DFT results

Q: What does vdW-DF2 give for C11b Ti2Pd?
A: The mean density of states in a window of roughly ±0.4 eV centred on E_F is 0.825 states/eV per atom.

Task: estimate the PBEsol result for a GeHfO3(11-20) slab in R3m, no. 160 (8.6 Å film).
Answer: calculated VBM–CBM gap 3.10 eV

Q: What does PBEsol give for neutral interstitial Se (Se_i) in CaMg5Se6 in C2/m, no. 12 (36-atom cell, from the pure elements)?
A: The ΔE_f is 1.82 eV.

Task: estimate the SevenNet-l3i5 (machine-learned potential) result for BaPtAuBiSb in P21/m.
Answer: E_form -0.67 eV atom⁻¹

Task: estimate the r2SCAN result for a neutral Pt-on-Hf antisite in Hf2MoPt in P4/mmm (32-atom cell, from the pure elements).
Answer: ΔE_f 0.84 eV

Q: What does r2SCAN give for N on the O site (N_O) (site 14 of 15) in Magnéli phase Ti8O15 (1 in 30)?
A: The substitution energy is 3.03 eV.

Q: What does optB86b-vdW give for a neutral Pd-on-Ag antisite in La2Pd3AgP4 in P-4m2 (40-atom cell, from the pure elements) (remark: doubtful: it includes the strain energy of another functional's geometry)?
A: The ΔE_f is -1.03 eV.

Task: estimate the r2SCAN result for the (0 1 0) surface plane of dicopper tin trisulfide (Cu2SnS3) in Fdd2, no. 43 (17.1 Å film).
Answer: electron affinity 4.85 eV

Task: estimate the LDA result for an YSc2Ni3(1 1 0) slab in P4/mmm, no. 123 (9.0 Å film).
Answer: workfunction 3.51 eV

Q: What does HSE06 give for C on the N site (C_N) (site 5 of 6) in BaWN3 in P1, no. 1 (1 in 18) (remark: doubtful: it includes the strain energy of another functional's geometry)?
A: The substitution energy is 1.21 eV.

Task: estimate the PBEsol result for MoRu2Ni2 in Fmm2.
Answer: V/N 12.6 Å^3/atom

Task: estimate the PBEsol result for a neutral La antisite on the In site (La_In) (8-fold site) in La3Zn8In3 in C2/m, no. 12 (28-atom cell, from the pure elements).
Answer: ΔE_f 0.83 eV